Calculated properties

compound	symmetry	system	theory	remark	result
a-In–Ga–Zn–O with cation ratio In:Ga:Zn = 10:1:1	-	O atom (bonded to 4 In at 2.13 to 2.30 Å), defect-free, melt-quenched sample 6	r²SCAN	such values missed their lab check; a learned potential made the glass	¹⁷O quadrupole coupling C_Q (eQV_zz/h) -1.27 MHz; EFG asymmetry parameter η 0.43
reaction Mo((CH3)3CN)2(N(CH3)2)2* → Mo(CH3C(CH2)(CH3)N)((CH3)3CN)(N(CH3)2)2* + H* on Si-terminated tetragonal MoSi2(112) precovered with 3.6 I per nm²	-	simulation cell of 1.65 nm² in the surface plane	optB88-vdW//rev-vdW-DF2	the same calculation in rev-vdW-DF2 missed its lab check on clean surfaces' barriers; the barrier may be too high, as the path starts above the reactants' lowest state	forward barrier E_a,fwd, referenced to the adsorbed reactant 2.13 eV
reaction SiHCl3* → SiHCl2* + Cl* on Si-terminated CoSi2(111) precovered with 2.7 Me-amd per nm²	-	1.49 nm² cell, Me-amd: N,N'-dimethylacetamidinate	harmonic transition-state theory on RPBE//rev-vdW-DF2	the layer has a lower arrangement that the search missed; the barrier may be too low, as DFT didn't follow the whole path	log10 of the reactive sticking probability at 300 °C, assuming no blocking by the layer -16.9
first transition state in the aqueous cleavage of the B-N bond of B(NH2)2-NHB(NH2)2 (a cluster model of boron nitride) by HF2⁻	-	3 further explicit waters, etchant at 1 mol/L, associative path; at this point: B-F forms	ωB97M-V/SMD//B3LYP-D4	-	bond order (Wiberg) of the B–N linkage to the departing fragment 1.02; intrinsic atomic orbital partial charge on the central boron atom 0.78 e; IAO charge q(N) of the leaving atom -0.85 e; Wiberg bond index (WBI) for the incipient B–F bond 0.23
hydroxylated monoclinic HfO2(-111) surface (2.3 terminal OH/nm², 2.3 bridging OH/nm²)	-	Cl atom (in Cl4W; bonded to W, and to Hf of the surface; Cl-W 2.64 Å, Cl-surface Hf 2.59 Å) of the adsorbed product of the step O-H* + WCl5 → O-WCl4* + HCl, adsorbate coverage of 0.76 per nm²	PBEsol ΔSCF on r2SCAN+rVV10 geometries	its lab check passed, but had no case like this; the product may have lower forms	BE(Cl 2p3/2) relative to E_vac of the surface prior to adsorption (single-line experimental calibration) 203.69 eV
α-quartz SiO2	P3221	Sn on Si's site next to interstitial Cu, charge 0, spin 1/2, about C1 symmetry, nucleus: Cu with 3 O at 1.97 to 2.05 Å, part of the defect, 3.0 Å from the atom with the most spin	r2SCAN on HSE06 geometries	transition-metal guests' couplings missed their lab check; this charge is never the stable one	isotropic hyperfine coupling constant a_iso for ⁶³Cu -37.9 MHz; axial hyperfine parameter b of copper-63 (A∥ = a_iso + 2b) -9.49 MHz
diamond-cubic germanium	-	Ga–Si complex (Ga(Ge)–Si(Ge)), at the measured lattice, charge -1, atom: Si with 1 Ga at 2.38 Å and 3 Ge at 2.40 Å, part of the defect	PBEsol ΔSCF on r2SCAN geometries	such values missed their lab check; one k-point can split like atoms by about 0.3 eV; the frozen core may make Si's shifts 10 to 20% too large	Si 2p binding energy minus that of silicon substituting for germanium in charge state 0 -0.51 eV
wurtzite zinc monoxide	P63mc	Ba-on-Zn substitution (Ba(Zn)), charge state 0, defect concentration 1×10²⁰ cm⁻³, T = 300 K, within the RTA	HSE06 (partly with r2SCAN force constants) + T-matrix and Boltzmann transport	the same calculation in r2SCAN missed its lab check; may not be converged in the phonon mesh	phonon frequency at 50% cumulative lattice thermal conductivity 2.6 THz; phonon mean-free-path threshold below which 50% of heat conduction occurs 44 nm